Calculated properties

Calculations on tetragonal ordered Ta1.8Nb0.2O5 (#82) with DFT (r2SCAN) yield a 11 component of the elastic stiffness tensor in Voigt notation of 303 GPa, a 12 component of the elastic stiffness tensor in Voigt notation of 95.6 GPa, a 13 component of the elastic stiffness tensor in Voigt notation of 124 GPa, a 33 component of the elastic stiffness tensor in Voigt notation of 377 GPa, a 44 component of the elastic stiffness tensor in Voigt notation of 52.4 GPa and a 66 component of the elastic stiffness tensor in Voigt notation of 107 GPa.
With DFT (r2SCAN), we obtain for monoclinic Pb2NbO2(SeO3)2Cl (#4) a 11 component of the elastic stiffness tensor in Voigt notation of 38.7 GPa, a 12 component of the elastic stiffness tensor in Voigt notation of 23.0 GPa, a 13 component of the elastic stiffness tensor in Voigt notation of 24.5 GPa, a 22 component of the elastic stiffness tensor in Voigt notation of 101 GPa, a 23 component of the elastic stiffness tensor in Voigt notation of 15.4 GPa and a 33 component of the elastic stiffness tensor in Voigt notation of 94.6 GPa.
Calculations on SrCuCoF6 (C2) with r²SCAN+U and HSE06 yield a 44 component of the elastic stiffness tensor in Voigt notation of 37.0 GPa, a 55 component of the elastic stiffness tensor in Voigt notation of 37.0 GPa, a 66 component of the elastic stiffness tensor in Voigt notation of 13.5 GPa, a 15 component of the elastic stiffness tensor in Voigt notation of 11.4 GPa, a 25 component of the elastic stiffness tensor in Voigt notation of -14.6 GPa and a 35 component of the elastic stiffness tensor in Voigt notation of 3.8 GPa.
Calculations on orthorhombic CuAlTeSe (#24) with DFT (r2SCAN) yield a 11 component of the elastic stiffness tensor in Voigt notation of 84.1 GPa, a 12 component of the elastic stiffness tensor in Voigt notation of 48.7 GPa, a 13 component of the elastic stiffness tensor in Voigt notation of 50.6 GPa, a 22 component of the elastic stiffness tensor in Voigt notation of 88.5 GPa, a 23 component of the elastic stiffness tensor in Voigt notation of 51.0 GPa and a 33 component of the elastic stiffness tensor in Voigt notation of 87.0 GPa.
Calculations on tetragonal Ag2SiP2 (#122) with DFT (r2SCAN) yield a 11 component of the elastic stiffness tensor in Voigt notation of 165 GPa, a 12 component of the elastic stiffness tensor in Voigt notation of 45.3 GPa, a 13 component of the elastic stiffness tensor in Voigt notation of 72.2 GPa, a 33 component of the elastic stiffness tensor in Voigt notation of 142 GPa, a 44 component of the elastic stiffness tensor in Voigt notation of 46.1 GPa and a 66 component of the elastic stiffness tensor in Voigt notation of 26.5 GPa.
Calculations on tetragonal La5InS8 (#82) with DFT (r2SCAN) yield a 16 component of the elastic stiffness tensor in Voigt notation of 8.2 GPa.
With DFT (r2SCAN), we obtain for monoclinic Pb3Zr2TiO9 (#8) a 44 component of the elastic stiffness tensor in Voigt notation of 59.1 GPa, a 55 component of the elastic stiffness tensor in Voigt notation of 58.5 GPa, a 66 component of the elastic stiffness tensor in Voigt notation of 61.8 GPa, a 15 component of the elastic stiffness tensor in Voigt notation of 31.3 GPa, a 25 component of the elastic stiffness tensor in Voigt notation of 8.4 GPa and a 35 component of the elastic stiffness tensor in Voigt notation of 5.8 GPa.
With DFT (r2SCAN), we obtain for orthorhombic Ag2GeO3 (#36) a 11 component of the elastic stiffness tensor in Voigt notation of 102 GPa, a 12 component of the elastic stiffness tensor in Voigt notation of 66.9 GPa, a 13 component of the elastic stiffness tensor in Voigt notation of 50.0 GPa, a 22 component of the elastic stiffness tensor in Voigt notation of 143 GPa, a 23 component of the elastic stiffness tensor in Voigt notation of 69.8 GPa and a 33 component of the elastic stiffness tensor in Voigt notation of 104 GPa.
With r²SCAN+rVV10 and r²SCAN, we obtain for monoclinic C5H12CdCl3N (#9) a 11 component of the elastic stiffness tensor in Voigt notation of 32.9 GPa, a 12 component of the elastic stiffness tensor in Voigt notation of 13.3 GPa, a 13 component of the elastic stiffness tensor in Voigt notation of 10.5 GPa, a 22 component of the elastic stiffness tensor in Voigt notation of 25.7 GPa, a 23 component of the elastic stiffness tensor in Voigt notation of 10.3 GPa and a 33 component of the elastic stiffness tensor in Voigt notation of 33.4 GPa.
With DFT (r2SCAN), we obtain for La3Y13O24 (C2) a 44 component of the elastic stiffness tensor in Voigt notation of 69.1 GPa, a 55 component of the elastic stiffness tensor in Voigt notation of 49.9 GPa, a 66 component of the elastic stiffness tensor in Voigt notation of 63.4 GPa, a 15 component of the elastic stiffness tensor in Voigt notation of 0.9 GPa, a 25 component of the elastic stiffness tensor in Voigt notation of 0.4 GPa and a 35 component of the elastic stiffness tensor in Voigt notation of 0.8 GPa.
Calculations on trigonal CsHgBr3 (#152) with r²SCAN+rVV10 and r²SCAN yield a 11 component of the elastic stiffness tensor in Voigt notation of 22.2 GPa, a 12 component of the elastic stiffness tensor in Voigt notation of 10.1 GPa, a 13 component of the elastic stiffness tensor in Voigt notation of 11.2 GPa, a 33 component of the elastic stiffness tensor in Voigt notation of 32.1 GPa, a 44 component of the elastic stiffness tensor in Voigt notation of 2.9 GPa and a 14 component of the elastic stiffness tensor in Voigt notation of 2.0 GPa.
With DFT (r2SCAN), we obtain for AlSiP (R3m) a 11 component of the elastic stiffness tensor in Voigt notation of 172 GPa, a 12 component of the elastic stiffness tensor in Voigt notation of 56.8 GPa, a 13 component of the elastic stiffness tensor in Voigt notation of 40.8 GPa, a 33 component of the elastic stiffness tensor in Voigt notation of 197 GPa, a 44 component of the elastic stiffness tensor in Voigt notation of 45.2 GPa and a 14 component of the elastic stiffness tensor in Voigt notation of 3.8 GPa.
Calculations on cubic Be3Mn4Si3O12S (#218) with r²SCAN+U and HSE06 yield a 11 component of the elastic stiffness tensor in Voigt notation of 171 GPa, a 12 component of the elastic stiffness tensor in Voigt notation of 95.6 GPa and a 44 component of the elastic stiffness tensor in Voigt notation of 54.9 GPa.
With r²SCAN+U and HSE06, we obtain for tetragonal MgInCrO4 (#91) a 11 component of the elastic stiffness tensor in Voigt notation of 283 GPa, a 12 component of the elastic stiffness tensor in Voigt notation of 95.7 GPa, a 13 component of the elastic stiffness tensor in Voigt notation of 154 GPa, a 33 component of the elastic stiffness tensor in Voigt notation of 222 GPa, a 44 component of the elastic stiffness tensor in Voigt notation of 95.7 GPa and a 66 component of the elastic stiffness tensor in Voigt notation of 37.9 GPa.
Calculations on tetragonal ScSnNbO6 (#102) with DFT (r2SCAN) yield a 11 component of the elastic stiffness tensor in Voigt notation of 259 GPa, a 12 component of the elastic stiffness tensor in Voigt notation of 176 GPa, a 13 component of the elastic stiffness tensor in Voigt notation of 145 GPa, a 33 component of the elastic stiffness tensor in Voigt notation of 431 GPa, a 44 component of the elastic stiffness tensor in Voigt notation of 94.7 GPa and a 66 component of the elastic stiffness tensor in Voigt notation of 203 GPa.
With r²SCAN+U and PBEsol+U, we obtain for Sr3TiMo2O9 (C2) a 11 component of the elastic stiffness tensor in Voigt notation of 307 GPa, a 12 component of the elastic stiffness tensor in Voigt notation of 112 GPa, a 13 component of the elastic stiffness tensor in Voigt notation of 129 GPa, a 22 component of the elastic stiffness tensor in Voigt notation of 294 GPa, a 23 component of the elastic stiffness tensor in Voigt notation of 127 GPa and a 33 component of the elastic stiffness tensor in Voigt notation of 289 GPa.